First-principles data

* K2Al2As2O7 (P-3m1, no. 164): DFT (r2SCAN) electrons per atom (filled shells, K 3p) 6.0, band centre from the valence band top (filled shells, K 3p) -11.76 eV, electrons per atom (filled shells, Al 3p) 0.7, band centre from the valence band top (filled shells, Al 3p) -3.35 eV, electrons per atom (filled shells, As 4s) 1.3, band centre from the valence band top (filled shells, As 4s) -6.55 eV
* Ca4Cu3Si (Pmm2, no. 25): DFT (r2SCAN) formation energy -0.2 eV per atom
* FePdTe4 (P2/m, no. 10): r2SCAN+rVV10 net magnetic moment 0.0 μB per atom
* FeNi3Ga2 (P-3m1): DFT (r2SCAN) electrons per atom (filled shells, Ga 4p) 2.6, band centre from the Fermi level (filled shells, Ga 4p) -4.39 eV